DFT results

Q: What does DD-r2SCAN give for a Ga(Si) center in alpha-quartz SiO2 (net spin 1 μB at charge 0 and 0 μB at charge -1) (remark: such barriers missed their lab check, and real ones can be far lower)?
A: The hole capture barrier from Marcus theory (initial charge state -1) is 0.29 eV.

Task: estimate the r²SCAN result for H_O (one H on an O site) in amorphous InGaZnO4 (charge +1, with H bonded to Zn at 1.72 Å, In at 1.94 Å, and 2.50 Å from the nearest O) (remark: a learned potential made the glass; this method's wavenumbers just missed their lab check).
Answer: top harmonic frequency among the H vibrations 1280 cm^-1 and Bader charge of H -0.45 e

Q: What does ωB97M-V//ωB97X-D3(BJ) give for gaseous FeCl(CO)3 (name: tricarbonylchloroiron) (remark: not checked against measurements; a ground state's spin is unsure)?
A: The vertical ionization energy is 8.44 eV and the adiabatic electron affinity is 2.50 eV.

Q: What does r2SCAN on HSE06 geometries give for the C(Si)–V(Si) pair in diamond cubic Si (Fd-3m) (charge -1, spin 1/2, about Cs symmetry, nucleus: Si with 3 Si at 2.33 to 2.34 Å, with the most spin)?
A: The atomic spin population (Voronoi partitioning) is 0.530 electrons.

Q: What does TASK on r2SCAN geometries give for 1.0×10²¹ cm⁻³ B-doped SiC (polytype 4H, P63mc, Si-site dopant fraction 2.08%) (periodic array of neutral dopants, site beside 4 C (hexagonal), at the undoped r2SCAN lattice, site symmetry 3m, no spin-orbit coupling) (remark: not checked against measurements; another form is close in energy, and other methods may prefer it)?
A: The Fermi velocity relative to that of the undoped band, corrected for supercell zone folding is 0.99, the unfolded spectral weight at the Fermi wave vector k_F is 92 %, the B character of the band at the Fermi surface is 1.4 % and the projected weight of the undoped band on the atom to be replaced, at the Fermi surface is 0.5 %.

Q: What does rev-vdW-DF2 give for SiCl adsorbed on Si-terminated ZrSi2(021) (axes c < a < b) (remark: this method missed its lab check)?
A: The formation energy relative to SiH4(g), HCl(g) and H2(g) is -1.72 eV.

Q: What does harmonic transition-state theory on rev-vdW-DF2 give for the CH2OH* fragmentation step giving CH2* + OH* on an Mo(111) slab (remark: this method missed its lab check on barriers)?
A: The log10(k_f/s⁻¹) at 200 °C is 9.9, the log10(k_f/s⁻¹) at 300 °C is 10.5, the log10(k_f/s⁻¹) at 400 °C is 11.0 and the log10 of the site-normalized backward rate constant in s⁻¹ at unit coverages, 300 °C is -1.9.

Task: estimate the harmonic transition-state theory on r2SCAN+rVV10//rev-vdW-DF2 result for the Ru(10-15)-mediated fragmentation of Al(CH3)* into Al* and CH3* (remark: the same calculation in rev-vdW-DF2 missed its lab check on barriers).
Answer: log10(k_f/s⁻¹) at 200 °C 10.8, log10(k_f/s⁻¹) at 300 °C 10.9, log10(k_f/s⁻¹) at 400 °C 11.0 and log10 of the site-normalized backward rate constant in s⁻¹ at unit coverages, 300 °C 8.1

Q: What does CCSD(T)//ωB97X-D3(BJ) give for WOBr → WBr + O (gas phase) (remark: not checked against measurements; some of this molecule's thresholds have a large triples correction)?
A: The dissociation energy at 0 K is 7.60 eV.

Q: What does scalar-relativistic Hartree-Fock give for an isolated pair of neutral Cl and Sc atoms (lowest electronic state found, spin-unrestricted) (remark: unlike r2SCAN's)?
A: The 2M_S at R = 0.2 Å is 4, the 2M_S at R = 0.25 Å is 2, the 2M_S at R = 0.35 Å is 2, the 2M_S at R = 0.4 Å is 2, the 2M_S at R = 1.1 Å is 4 and the 2M_S at R = 1.2 Å is 0.00.

Task: estimate the ωB97M-V//ωB97X-D3(BJ) result for cleavage of free GeBrI2⁺ into GeBrI and I with the charge retained on the I fragment (remark: not checked against measurements).
Answer: energy change on dissociation at 0 K 3.40 eV

Q: What does RPBE//rev-vdW-DF2 give for layer of F adatoms on the (111) surface of Pt (1.29 nm² cell)?
A: The E_f per adsorbate at 0.8 nm⁻² (average, referenced to F2(g)) is -1.68 eV, the E_f per adsorbate at 2.3 nm⁻² (average, referenced to F2(g)) is -1.65 eV, the E_f per adsorbate at 4.7 nm⁻² (average, referenced to F2(g)) is -1.56 eV, the E_f per adsorbate at 7.0 nm⁻² (average, referenced to F2(g)) is -1.52 eV, the E_f per adsorbate at 9.3 nm⁻² (average, referenced to F2(g)) is -1.46 eV and the E_f per adsorbate at 11.7 nm⁻² (average, referenced to F2(g)) is -1.43 eV.